Calculated properties

## NiAs-type BiRh [#194]
BEEF-vdW results
electronic density of states near the Fermi level (within about 0.2 eV): 0.684 states/eV per atom
average v<sub>F</sub>: 5.940 10⁵ m/s

## Al<sub>2</sub>GaInSb<sub>2</sub>As<sub>2</sub> [#8], +1.2% axial strain in the [010] direction
PET-MAD-S 1.6 (machine-learned potential) results
volume: 27.3 Å^3/atom

## K2Cd2SSe2 [C2/m]
r²SCAN results
min. optical phonon freq. at Γ (imag. as negative): 32.10 1/cm
average electronic part of the relative permittivity: 4.646
static refractive index n(0) averaged over directions: 2.155

## AlPd<sub>2</sub>Y [#194], +1.12% shear deformation between [11-20] and [1-100]
PET-OMAD-S (machine-learned potential) results
remark: without LO-TO splitting
highest Γ-point phonon frequency: 294 1/cm

## RhRuZrSc [#216]
GGA-PBEsol results
Drude plasma energy ħω_p averaged over directions: 3.990 eV
orientation-averaged ρλ product: 17.57 10⁻¹⁶ Ω m²
polycrystalline Poisson's ratio ν (Hill average): 0.323
longitudinal acoustic velocity (polycrystalline average): 5.614 km/s
polycrystalline transverse sound velocity: 2.869 km/s
Debye temperature (elastic): 375.6 K

## HfAsSb [#129]
HSE results
calculated energy band gap: 0.00 eV

## InB<sub>2</sub>N<sub>3</sub> [#156]
GGA-PBEsol results
K<sub>0</sub>: 231 GPa

## Nb<sub>3</sub>TaAsSb<sub>3</sub> [#25]
HISS+SOC results
calculated energy band gap: 0.00 eV

## NiTiGe [#62], +1.5% biaxial strain parallel to (001)
GGA-PBEsol results
volume: 13.7 Å^3/atom

## Ag<sub>2</sub>BaO<sub>2</sub> [#141]
HSE results
calculated smallest direct gap: 3.060 eV

## Ga<sub>2</sub>InPAs<sub>2</sub> [#8]
PET-OMAD-S (machine-learned potential) results
remark: without LO-TO splitting
highest Γ-point phonon frequency: 343 1/cm

## In<sub>4</sub>TeSe<sub>2</sub>S [#8], -1.5% biaxial strain parallel to (100)
HSE06+D3(BJ) results
calculated smallest direct gap: 1.401 eV
strain-induced change in total energy: 3.625 meV atom⁻¹
half-trace of the in-plane stress tensor (compression negative): -1.372 GPa

## Ti4S5Te3 [P3m1]
rVV10 results
min. optical phonon freq. at Γ (imag. as negative): 14.66 1/cm

## WNi2 [Immm]
r²SCAN results
volume: 12.1 Å^3/atom

## BiCdRbBr<sub>3</sub>Cl<sub>3</sub> [#1]
GGA-PBEsol results
Hill shear modulus: 4.48 GPa
isotropic Young's modulus in the Voigt–Reuss–Hill (VRH) scheme: 11.98 GPa
polycrystalline Poisson's ratio ν (Hill average): 0.337
longitudinal acoustic velocity (polycrystalline average): 2.148 km/s
polycrystalline transverse sound velocity: 1.065 km/s

## TiLuSbO<sub>6</sub> [#149]
r²SCAN results
volume: 12.1 Å^3/atom

## Ni<sub>2</sub>RhLa<sub>2</sub> [#71]
PET-OMat-S (machine-learned potential) results
Hill shear modulus: 17.93 GPa
isotropic Young's modulus in the Voigt–Reuss–Hill (VRH) scheme: 50.37 GPa
polycrystalline Poisson's ratio ν (Hill average): 0.405
longitudinal acoustic velocity (polycrystalline average): 3.672 km/s
polycrystalline transverse sound velocity: 1.466 km/s
Debye temperature (elastic): 182.7 K

## CaB2C2 [Pnnm]
WC results
electronic density of states near the Fermi level (within about 0.2 eV): 0.064 states/eV per atom

## CrSbF<sub>6</sub> [#148], +3% shear deformation between [1-100] and [0001]
PBEsol+DMFT results
maximum long-time d-shell magnetic moment in the paramagnetic phase: 2.943 Bohr magnetons
largest equal-time local magnetic moment of any d shell: 3.033 Bohr magnetons

## Ba<sub>3</sub>As<sub>2</sub> [#164]
DFT-LDA results
volume: 35.1 Å^3/atom

## RuPSe [#14], pressurized to 6 GPa
GGA-PBEsol results
min. optical phonon freq. at Γ (imag. as negative): 135.5 1/cm

## WNbMo4 [P-3m1]
PET-OMat-S (machine-learned potential) results
heat of formation: -0.05 eV per atom

## wurtzite ZnSe, -4.5% biaxial strain parallel to (10-10)
HSE results
calculated smallest direct gap: 2.536 eV
experimental value: unstrained ZnSe (wurtzite, P63mc): band gap 2.83 eV

## HgBr<sub>3</sub> [#5]
HSE results
remark: doubtful: it relaxed to a cell whose proportions differ from the given one's by over 8%
volume: 42.5 Å^3/atom